Simulation summary

Ti₆TaPd₉ (P4/mmm); r²SCAN; magnetic moment per atom: 0.0 μ_B/atom
Ge₅V₆O₂₅ (R3̄); r²SCAN; magnetic moment per atom: 0.0 μ_B/atom
FeW₄(N₃)₂₃NBr (P1); r2SCAN+rVV10; magnetic moment per atom: 0.0 μ_B/atom
Rb₇Ti₈O₂₀ (P2₁/m); r²SCAN (remark: the magnetic order is undecided); magnetic moment per atom: 0.0 μ_B/atom
Cs₂NiTe₂S (P1̄); r2SCAN+rVV10; magnetic moment per atom: 0.0 μ_B/atom
Zr₅Ir₃Au₇ (I4mm); r²SCAN; magnetic moment per atom: 0.0 μ_B/atom
V4Mo2C5 (C2/m); r²SCAN; magnetic moment per atom: 0.0 μ_B/atom
WAs (Pnma); r²SCAN; magnetic moment per atom: 0.0 μ_B/atom
EuSiN₂ (P2₁/c); r²SCAN; magnetic moment per atom: 1.8 μ_B/atom
Ti3Ir2AlO (Fd-3m); GGA-PBEsol; magnetic moment per atom: 0.0 μ_B/atom
GeSi16Se15S16 (P1); vdW-DF3-opt2; magnetic moment per atom: 0.0 μ_B/atom
Ag₂Zr(SeO₃)₂F₂ (Cmce); HSE; magnetic moment per atom: 0.0 μ_B/atom
TaSn₂ (Fddd); GGA-PBEsol; magnetic moment per atom: 0.0 μ_B/atom
Au2Hf3Zr4N6 (I4mm); r²SCAN (remark: the magnetic order is undecided); magnetic moment per atom: 0.1 μ_B/atom
Tm6CuSb2 (P-62m); r²SCAN (remark: 4f moments left out); magnetic moment per atom: 0.5 μ_B/atom
SnNb3O6 (P63); r²SCAN; magnetic moment per atom: 0.0 μ_B/atom